Formula & Space group & System & Theory & Remark & Maximum zone-center phonon frequency (no LO-TO splitting) [cm^-1] \\
\hline
Cs3AuBr2 & I4/mmm & on the lattice of Cs3AuI2 & hybrid DFT (HSE06) & without LO-TO splitting & 63 \\
ScHfTi$_2$O$_4$ & P2/m & - & DFT (PBEsol) & without LO-TO splitting & 483 \\
Ru$_3$Al & Fm-3m & - & DFT (r2SCAN) & without LO-TO splitting & 307 \\
Ca3Cd2As4 & C2/m & on the lattice of Ca3Cd2P4 & PET-OMat-S (machine-learned potential) & without LO-TO splitting & 229 \\
Na$_2$ScO$_6$Cl & R-3 & - & hybrid DFT (HSE06) & doubtful: two programs disagree under PBEsol; without LO-TO splitting & 834 \\
Nb$_3$Ni & Pm-3n & - & DFT (PBEsol) & without LO-TO splitting & 276 \\
RbNiPF6 & P3 & - & hybrid DFT (HSE06) & without LO-TO splitting & 841 \\
LaZrAg2Sb2 & P-3m1 & - & DFT (PBEsol) & without LO-TO splitting & 178 \\